Simulation summary

At the DFT (r2SCAN) level, Sc2WO6 in Pbcn shows a bulk modulus of 188 GPa.
According to DFT (r2SCAN), Sr5Si3F in I4/mcm has a bulk modulus of 39 GPa.
According to r2SCAN+rVV10, Cu3ScTe3 in Imm2 has a bulk modulus of 57 GPa.
At the DFT (r2SCAN) level, Ti2Ru4SnSi in P4/mmm shows a bulk modulus of 244 GPa.